Simulation summary

| compound | system | method | remark | total ionization cross section at an incident electron energy of 50 eV [Å²] | total ionization cross section at an incident electron energy of 70 eV [Å²] | total ionization cross section at an incident electron energy of 100 eV [Å²] | total ionization cross section at an incident electron energy of 200 eV [Å²] | total ionization cross section at an incident electron energy of 500 eV [Å²] | total ionization cross section at an incident electron energy of 1000 eV [Å²] |
|---|---|---|---|---|---|---|---|---|---|
| gaseous Co(EtCp)2 | name: bis(ethylcyclopentadienyl)cobalt | binary-encounter-Bethe (BEB) theory on G0W0 levels//ωB97X-D3(BJ) | not checked against measurements | 38.3 | 40.6 | 39.7 | 32.1 | 19.3 | 11.8 |
| gaseous Mo(CO)5(CNMe) | name: pentacarbonyl(methyl isocyanide)molybdenum | binary-encounter-Bethe (BEB) theory on G0W0 levels//ωB97X-D3(BJ) | not checked against measurements | 26.1 | 28.3 | 28.2 | 23.4 | 14.2 | 8.74 |